formula  system  method  remark  adsorption energy (negative if bound) [eV]
disilazane adsorbed on α-cristobalite SiO2(101) with 4.9 single silanols per nm²  coverage 0.61 × 10¹⁴ cm⁻², molecular state  rev-vdW-DF2//r²SCAN+rVV10  the same calculation in r2SCAN+rVV10 missed its lab check  -0.60